Simulation summary

PBEsol+SOC predicts that NaRhF6 (sodium rhodium fluoride) (R-3) has a DOS near EF (about ±0.2 eV) of 0.785 states/eV per atom, a maximum site-projected spin moment of 1.146 Bohr magnetons and a largest orbital moment magnitude on any atom of 0.280 Bohr magnetons.